Compound	Space group	Case	Functional	Remark	Result
(101) face of α-cristobalite SiO₂ carrying 4.9 Si-CH₃ per nm²	-	etch step (*O)3Si(CH3) + HF(g) + HF(g) → (*O)2SiF(CH3) + *OH + HF(g) (HF breaking the Si-O back bond, with a second HF as the proton's relay), lateral cell size: 1.63 nm²	rev-vdW-DF2//r²SCAN+rVV10	r2SCAN+rVV10 missed its lab check on barriers; a better way to the gas may need less; a higher saddle may lie on the way; the saddle covers only a later part of the step	max(E_later − E_earlier) over all pairs of states on the reaction pathway, desorption included 1.52 eV
Al7BN8	Cm	interstitial Ni, an ordered alloy	DD-RSH-CAM	a lower state may be missing; this method missed its lab check on levels	ZPL position for hole capture by a center of charge 0 3.83 eV; lattice reorganization energy λ (h⁺ capture, initial q = 0) 0.84 eV; mean energy of the phonons coupled to hole capture by a centre of charge 0 89 meV; lower limit on the Huang–Rhys factor for hole capture by a center of charge 0 9.5; ΔEb (classical, nonradiative hole capture, q = 0) 2.64 eV; luminescence band maximum for radiative capture of a hole by the defect with charge 0 2.98 eV
aqueous cleavage of the Si-O bond of Si(OH)3-OB(OH)3⁻ (a cluster model of borosilicate glass) by HF2⁻ with NH4⁺	-	associative reaction path, 1 M etchant as a preformed complex, 3 added explicit waters	PBE0-D3(BJ)/SMD//B3LYP-D4	this method missed its lab check; the change with temperature is unreliable	log10 k (Eyring, per bond, k in s⁻¹, 80 °C, 1 M preassociated etchant) 4.4
WC-type tantalum nitride	-	Pd_Ta-Va_Ta associate, most stable configuration on the diffusion path	DFT (PBEsol)	a rival form or path lies close; not checked against measurements	defect relaxation volume -2.6 Å³